crystal; space group; case; functional; result
Sn₃Ge₄Se₂Te₅; Cm; antimony on the germanium site (SbGe) (site 1 of 4), with 25% antimony; r2SCAN meta-GGA; "a 7.798 Å; lattice constant b 4.434 Å; c-axis length 24.15 Å; average bond length at the dopant site (6 nearest neighbors) 3.093 Å; ΔV_atom/V_atom 2.300 %"
Hf5ZrC3N3; P3m1; Mo substituting for Hf (site 3 of 5), 1 in 15; r2SCAN meta-GGA; "a 3.244 Å; c-axis length 15.86 Å; average bond length at the dopant site (6 nearest neighbors) 2.311 Å; ΔV_atom/V_atom -0.948 %"